Simulation summary

amorphous InGaZnO4, Zn atom (bonded to 4 O; 3.57 Å from the defect) at an O vacancy (charge 0; the missing O was bonded to 1 Ga and 2 Zn; nearest metals Zn at 1.8 Å, Zn at 2.4 Å, Ga at 3.5 Å, Zn at 3.6 Å and Zn at 3.6 Å) / r2SCAN (remark: such values missed their lab check; a learned potential made the glass; it may ionize in a larger cell; includes a lasting rearrangement of the glass) / electric quadrupole interaction constant C_Q(⁶⁷Zn) 25.0 MHz / η (EFG) 0.80